DFT results

## reaction Ti(N(CH3)2)2(NH3)(Cp)* → Ti(N(CH3)2)2(NH2)(Cp)* + H* on N/Ti-terminated TiN(100)
RPBE//rev-vdW-DF2 results
remark: this method puts whole depositions too far uphill
reaction energy with each species adsorbed separately: -0.12 eV

## an O vacancy with added H and F near the interface of amorphous SiO2 on amorphous InGaZnO4, 1.3 Å into the amorphous InGaZnO4 from interface 1
HISS results
remark: one site in one model; shallow levels aren't counted
only stable charge state within the gap of amorphous InGaZnO4: 2 e

## SiF2 adsorbed on Si-terminated MnP-type RhSi(011) (axes b < a < c)
optB88-vdW//rev-vdW-DF2 results
remark: the same calculation in rev-vdW-DF2 missed its lab check on binding energies
adsorption Gibbs free energy ΔG_ads(T, p) at T = 200 °C and p = 10 Pa, harmonic approximation: -1.12 eV
adsorption Gibbs free energy ΔG_ads(T, p) at T = 300 °C and p = 10 Pa, harmonic approximation: -0.87 eV
adsorption Gibbs free energy ΔG_ads(T, p) at T = 400 °C and p = 10 Pa, harmonic approximation: -0.62 eV

## binding of neutral C6H9NO6 to [Ti(OH)4(H2O)2] in water yielding [Ti(C6H6NO6)(OH)(H2O)] and 4 H2O, ligand, in any protonation state: nitrilotriacetate
r2SCAN-D4/SMD//B3LYP-D4 with 12 explicit outer waters results
remark: not checked against measurements, and ωB97M-V/SMD's mean absolute error on binding constants is 1.8 log units; a structure keeps a stray imaginary mode
log K at 25 °C: 12.9

## the reaction Al(CH3CH(CH2)CH3)3I* + TiI3* → Al(CH3CH(CH2)CH3)2I* + Ti(CH3CH(CH2)CH3)I3* on Al-terminated γ-TiAl(110)
harmonic transition-state theory on optB88-vdW//rev-vdW-DF2 results
remark: the same calculation in rev-vdW-DF2 missed its lab check on barriers
base-10 logarithm of the per-site forward rate constant in s⁻¹ at 200 °C and unit coverages: -0.2
base-10 logarithm of the per-site forward rate constant in s⁻¹ at 300 °C and unit coverages: 1.9
base-10 logarithm of the per-site forward rate constant in s⁻¹ at 400 °C and unit coverages: 3.4
log10 of the reverse rate constant in s⁻¹ at 300 °C, per site at unit coverages: 1.5

## amorphous In-Zn oxide (In:Zn = 1:1), In atom (bonded to 5 O; to 4 O without the defect; 2.63 Å from the defect) at interstitial H (charge -1; as a hydroxyl; nearest metals In at 2.6 Å, In at 2.7 Å, In at 2.7 Å, Zn at 2.9 Å and Zn at 3.1 Å)
DFT-r2SCAN results
remark: not checked against measurements; a learned potential made the glass; metals trap two of the electrons, and in HSE06 such forms are almost never as stable as charge +1; includes a lasting rearrangement of the glass; without the cell's charged background, about 0.2 eV higher per unit of positive charge; with the core hole its sign may differ
ΔE_B(In 1s, initial state) with respect to the pristine-film In average: 0.54 eV
initial-state In 1s core-level binding energy shift relative to the same atom in the defect-free structure: 0.21 eV

## reaction Rh(CO)(NO)(g) + e⁻ → Rh(CO)(g) + NO⁻(g)
r2SCAN-D4//ωB97X-D3(BJ) results
remark: not checked against measurements
thermodynamic energy threshold E_thr at 0 K: 2.61 eV

## (0001)-oriented β-Si3N4 with 6.0 NH2 and 6.0 NH surface species per nm², band of the antisymmetric deformation of CH3 bonded to O (6 modes per cell) at the reacting site after the step N-H* + Hf(OMe)4 → N-Hf(OMe)3* + MeOH, lateral cell size 1.5 nm²
r2SCAN+rVV10 results
remark: such values missed their lab check in r2SCAN+rVV10; the product may have lower forms
ω_harm (intensity-weighted mean): 1485 cm^-1
harmonic wavenumber after deuteration (H → D): 1074 cm^-1

## amorphous TiO2 with 4.1 OH per nm², tricarbonyl(trimethylenemethane)ruthenium adsorbed on a full inhibitor layer of ethanol (bound by EtOH + OH* → C2H5O* + H2O; 4.1 per nm²), 1.46 nm² cell
ωB97M-V//r2SCAN+rVV10 results
remark: not checked against measurements; one patch of a glass that a learned potential made
molecular adsorption energy (negative if bound): -0.75 eV

## molybdenum disilicide (MoSi2) (I4/mmm), substitutional cobalt impurity at the molybdenum site (CoMo)
PBEsol + defect scattering theory results
remark: not checked against measurements; only the initial slope, as a whole at.% may add far less; it's magnetic in only some functionals
Tr(Δρ_0)/(3c) (c → 0): 103 μΩ cm per at.%

## LaF3(0001), reaction LaH2* + F* + SiH4(g) → LaH3* + SiH3F(g) at a top La atom (originally bonded to 9 F), 1.33 nm² cell
rev-vdW-DF2//r2SCAN+rVV10 results
remark: not checked against measurements
reaction energy for uptake of the ligand: 1.17 eV

## pseudomorphic V film on Cu(111)
r2SCAN+rVV10 results
ε_min relative to the film's own bcc (110) (tensile > 0): -15.4 %
major principal misfit strain vs its own bcc (110) (positive = tensile): 3.6 %
biaxial misfit strain relative to fcc (111) at equal atomic volume (tensile positive): -5.0 %

## a shorted capacitor of wurtzite AlN (0001) between Mo(110) electrodes, 10 cation planes thick, bcc Mo strained to fit the film, abrupt single-domain model
PBEsol with a finer k-mesh on r2SCAN+rVV10 geometries results
remark: the same calculation in HSE06 missed its lab check
electron barrier Φ_e at the interface with negative bound polarization charge: 1.91 eV
electron injection barrier at the electrode to which the polarization points: 2.47 eV
Φ_p (P pointing away from the interface): 2.32 eV
Φ_p (P pointing toward the interface): 1.77 eV

## the reaction SiF(CH3)2* → SiFCH3* + CH3* on Ir(111)
RPBE//rev-vdW-DF2 results
activation energy from the adsorbed reactant: 0.46 eV

## the reaction Ru(acac)3* → Ru(CH3C(O)CHC(CH2)O)(acac)2* + H* on Ru(0001) precovered with 3.8 NH per nm², 1.59 nm² cell, acac: acetylacetonate
r2SCAN+rVV10//rev-vdW-DF2 results
remark: the same calculation in rev-vdW-DF2 missed its lab check on clean surfaces' barriers
activation energy from the adsorbed reactant: 0.02 eV
E_TS(covered) − E_TS(clean), both relative to the gas phase: 1.03 eV

## bond breaking in a free SnI molecule to give neutral Sn and I atoms
CCSD(T)//ωB97X-D3(BJ) results
remark: not checked against measurements; an atom's spin-orbit lowering may be too small
BDE(0 K): 2.67 eV